Calculations on monoclinic lithium cerium thorium selenide Li$_{2}$CeThSe$_{4}$ [#10] with r²SCAN yield a formation energy of -1.8 eV/atom.
Calculations on orthorhombic VMo$_{2}$Ir$_{3}$ intermetallic [#47] with r²SCAN yield a formation energy of -0.4 eV/atom.